Calculated properties

We ran r2SCAN on As2CsO8Ru (C2/m, No. 12) and found that its heat of formation is -1.35 eV/atom.